DFT results

Hf1 Ni1 Si2 (Pmn21), biaxially strained by +1.5% in the (001) plane, cell otherwise fixed
functional: DFT-PBEsol
average nearest-neighbor distance: 2.462 angstrom
shortest center-to-vertex distance in the Ni coordination polyhedron: 2.380 angstrom
maximum first-shell bond length around nickel: 2.589 angstrom

Ge1 S1, 2D sheet
functional: DFT-PBE
average nearest-neighbor distance: 2.424 angstrom
separation of the outermost nuclei along the surface normal: 2.563 angstrom
a-axis lattice constant: 3.655 angstrom
average S-site bond length (3 nearest neighbors): 2.453 angstrom

Li1 O6 Re1 Sr2 (Fm-3m), at the lattice parameters of LiBa2ReO6
functional: DFT-PBEsol
average nearest-neighbor distance: 2.105 angstrom
average Sr-site bond length (12 nearest neighbors): 2.855 angstrom

LaSnAlTiO6 (F-43m), -1% uniaxial strain along [111]
functional: DFT-PBE
remark: doubtful: the cell's symmetry or starting geometry may have kept it from a lower structure
average nearest-neighbor distance: 2.076 angstrom
shortest center-to-vertex distance in the Al coordination polyhedron: 1.910 angstrom
maximum first-shell bond length around aluminum: 1.910 angstrom
average lateral strain: 0.249 %

Au1 Ni3 (R-3m), at the lattice parameters of AuCu3
functional: DFT-PBEsol
average nearest-neighbor distance: 2.513 angstrom
average Ni-site bond length (12 nearest neighbors): 2.622 angstrom

Cl9 Cs3 Sb2 (P-3m1), at the lattice parameters of Cs3Sb2Br9
functional: DFT-PBE
average nearest-neighbor distance: 2.917 angstrom
d_avg (Cl site to first-shell neighbours): 2.710 angstrom

Ti2Si2S4TeSe3, sheet, on the lattice of Sn2Si2S4TeSe3
functional: DFT-PBE
remark: doubtful: a control may not isolate what it is meant to, or may not be quite as described
average nearest-neighbor distance: 2.377 angstrom
separation of the outermost nuclei along the surface normal: 3.325 angstrom
average Ti-site bond length (6 nearest neighbors): 2.570 angstrom

Pd1 Pt1 S2 Se2 (P21), +3% strain along the [100] axis, no transverse cell relaxation
functional: rev-vdW-DF2
average nearest-neighbor distance: 2.317 angstrom
shortest center-to-vertex distance in the Pd coordination polyhedron: 2.351 angstrom
maximum first-shell bond length around palladium: 2.503 angstrom

CoNiF4 (Cmmm), +2.4% shear strain between [001] and [010]
functional: DFT-PBE
average nearest-neighbor distance: 2.022 angstrom
shortest center-to-vertex distance in the Co coordination polyhedron: 2.026 angstrom
maximum first-shell bond length around cobalt: 2.066 angstrom

Mg3 Pd5 (Pbam), at the lattice parameters of Pd5In3
functional: DFT-PBE
average nearest-neighbor distance: 2.781 angstrom
average Mg-site bond length (12 nearest neighbors): 2.926 angstrom

ordered W0.5Mo0.5Se2, 2D sheet, biaxially strained in plane by +1%
functional: DFT-PBEsol
average nearest-neighbor distance: 2.525 angstrom
separation of the outermost nuclei along the surface normal: 3.314 angstrom
shortest center-to-vertex distance in the W coordination polyhedron: 2.523 angstrom
maximum first-shell bond length around tungsten: 2.528 angstrom

rock-salt HfN (Fm-3m), +3.6% biaxial strain in the (111) plane, other dimensions held
functional: DFT-PBEsol
average nearest-neighbor distance: 2.308 angstrom
shortest center-to-vertex distance in the N coordination polyhedron: 2.308 angstrom
maximum first-shell bond length around nitrogen: 2.308 angstrom

B2 TiRu (Pm-3m), biaxially strained by +1.6% in the (110) plane, cell otherwise fixed
functional: DFT-PBEsol
average nearest-neighbor distance: 2.652 angstrom
shortest center-to-vertex distance in the Ti coordination polyhedron: 2.652 angstrom
maximum first-shell bond length around titanium: 2.680 angstrom

monoclinic Se (P21/c), biaxially strained by -1.5% in the (001) plane, cell otherwise fixed
functional: r²SCAN+D3(BJ)
average nearest-neighbor distance: 2.336 angstrom
shortest center-to-vertex distance in the Se coordination polyhedron: 2.333 angstrom
maximum first-shell bond length around selenium: 2.360 angstrom

ordered Hf0.5Zr0.5O2 (P21/m), sheared by +3.38% between the [001] and [010] axes
functional: DFT-PBE
average nearest-neighbor distance: 2.064 angstrom
shortest center-to-vertex distance in the Zr coordination polyhedron: 2.074 angstrom
maximum first-shell bond length around zirconium: 2.085 angstrom

Co1 H3 Zr1 (Cmcm), sheared by +3.38% between the [001] and [010] axes
functional: DFT-PBE
average nearest-neighbor distance: 1.745 angstrom
shortest center-to-vertex distance in the Co coordination polyhedron: 1.604 angstrom
maximum first-shell bond length around cobalt: 1.766 angstrom